Simulation summary

zincblende GeSi (F-43m), pair made of tin on the germanium site and the silicon vacancy (Sn_Ge–V_Si), an ordered alloy, charge -1, spin 1/2, about Cs symmetry, nucleus: Si with 4 Ge at 2.39 to 2.41 Å, 2.41 Å from the atom with the most spin, mean of 2 alike / r2SCAN on HSE06 geometries (remark: sensitive to the k-mesh) / local spin population from Voronoi analysis: 0.032 electrons
Si, pair made of a substitutional zinc atom and interstitial nickel (Zn_Si–Ni_i), charge -1, spin 1/2, about Cs symmetry, nucleus: Si with 1 Ni at 2.30 Å and 4 Si at 2.35 to 2.45 Å, 2.3 Å from the atom with the most spin / r2SCAN on HSE06 geometries / local spin population from Voronoi analysis: 0.062 electrons
baddeleyite-type HfO2, pair made of scandium on the hafnium site and tin on the hafnium site (Sc_Hf–Sn_Hf), charge 0, spin 1/2, about C1 symmetry, nucleus: Hf with 7 O at 2.03 to 2.21 Å, 2.14 Å from the atom with the most spin / PBEsol on HSE06 geometries / local spin population from Voronoi analysis: -0.010 electrons
zincblende CSi, pair made of boron on the carbon site and interstitial hydrogen (B_C–H_i), 3C polytype, charge +1, spin 1/2, about C2v symmetry, nucleus: Si with 4 C at 1.88 to 1.90 Å, 4.78 Å from the atom with the most spin, mean of 2 alike / PBEsol on HSE06 geometries (remark: probably depends on the cell's size) / local spin population from Voronoi analysis: 0.008 electrons
GaP, tin on the phosphorus site (Sn_P), charge 0, spin 1/2, about C1 symmetry, nucleus: P with 4 Ga at 2.34 to 2.37 Å, 3.94 Å from the atom with the most spin / DD-PBE0 on HSE06 geometries / local spin population from Voronoi analysis: 0.048 electrons
HfO4Zr (Pc), pair made of tantalum on the hafnium site and the oxygen vacancy (Ta_Hf–V_O), polar orthorhombic phase, Hf and Zr in alternate (001) planes, charge 0, spin 1/2, on the O site with 2 Hf and 2 Zr at a mean 2.19 Å, about C1 symmetry, nucleus: Hf with 6 O at 2.02 to 2.23 Å, 3.52 Å from the atom with the most spin / DD-PBE0 on HSE06 geometries / local spin population from Voronoi analysis: 0.013 electrons
zinc-blende InP (F-43m), O on P's site next to Si on In's site, charge +1, spin 1/2, about Cs symmetry, nucleus: Si with 1 O at 1.62 Å and 3 P at 2.30 to 2.37 Å, part of the defect, 4.22 Å from the atom with the most spin / DD-PBE0 on HSE06 geometries (remark: this charge is never the stable one) / local spin population from Voronoi analysis: 0.013 electrons
zinc-blende GaAs (F-43m), O on As's site next to Se on As's site, charge +1, spin 1/2, about Cs symmetry, nucleus: As with 4 Ga at 2.45 to 2.47 Å, 10.24 Å from the atom with the most spin / PBEsol on HSE06 geometries (remark: this charge is never the stable one) / local spin population from Voronoi analysis: 0.006 electrons
monoclinic O2Zr, pair made of aluminum on the zirconium site and scandium on the zirconium site (Al_Zr–Sc_Zr), charge -1, spin 1/2, about C1 symmetry, nucleus: Sc with 7 O at 2.06 to 2.37 Å, part of the defect, 2.37 Å from the atom with the most spin / hybrid DFT (HSE06) (remark: this charge is never the stable one) / local spin population from Voronoi analysis: -0.007 electrons / atomic s spin population ρs (PAW sphere): -0.001 electrons / integrated p spin density inside the atomic PAW sphere: -0.002 electrons / d-orbital spin population in the atom's PAW sphere: -0.006 electrons
α-Al2O3 (R-3c), interstitial iridium (Ir_i), charge 0, spin 1/2, about C1 symmetry, nucleus: Al with 5 O at 1.80 to 2.02 Å, 2.4 Å from the atom with the most spin / r2SCAN on HSE06 geometries (remark: this charge is never the stable one) / local spin population from Voronoi analysis: -0.010 electrons
hexagonal La2O3 (P-3m1), Y on La's site next to a vacancy of O, charge +1, spin 1/2, on the O site with 6 La at a mean 2.73 Å, about Cs symmetry, nucleus: La with 6 O at 2.30 to 2.72 Å, with the most spin, mean of 2 alike / hybrid DFT (HSE06) / local spin population from Voronoi analysis: 0.126 electrons / atomic s spin population ρs (PAW sphere): 0.003 electrons / integrated p spin density inside the atomic PAW sphere: 0.009 electrons / d-orbital spin population in the atom's PAW sphere: 0.015 electrons / Nf↑ − Nf↓ in the atom's PAW sphere: 0.005 electrons
rutile O2Sn (P4_2/mnm), pair made of indium on the tin site and indium on the tin site (In_Sn–In_Sn), charge -1, spin 1/2, about Cs symmetry, nucleus: Sn with 6 O at 2.03 to 2.09 Å, 3.71 Å from the atom with the most spin / PBEsol on HSE06 geometries / local spin population from Voronoi analysis: -0.001 electrons